crystal; symmetry; method; highest phonon frequency at q = 0 for the cell used in the calculation [cm-1]; enthalpy of mixing ΔH_mix with respect to pure Fd-3m silicon and Fd-3m tin [meV atom⁻¹]
SnSi; F-43m; DFT (PBEsol); 343.4; 141.1